Computed values

[ωB97X-D3(BJ)] the transition state of the gas-phase protolysis TiCpCl3 + HI → TiCpCl2I + HCl, singlet path: length of the breaking Ti–Cl bond = 2.45 angstrom, bond order (Mayer) of the Ti–Cl bond undergoing cleavage = 0.74, length of the breaking H–I bond = 1.76 angstrom, bond order (Mayer) of the H–I bond undergoing cleavage = 0.62, Ti-I distance (forming bond) = 3.03 angstrom, Mayer bond order of the incipient Ti···I bond = 0.52